{"compound": "YGe (yttrium germanide)", "space_group": "Pnma", "system": "germanium-site antimony (Sb_Ge), substitution level 1/16", "method": "AM05", "near-Fermi-level density of states (DOS, window half-width ≈ 0.4 eV) [states/eV per atom]": 0.495}
{"compound": "intermetallic Pd9Au2Ag", "space_group": "P4/mmm", "system": "neutral missing palladium atom (V_Pd) (site 4 of 4), periodic cell with 24 atoms", "method": "DFT-PBEsol", "near-Fermi-level density of states (DOS, window half-width ≈ 0.4 eV) [states/eV per atom]": 1.261}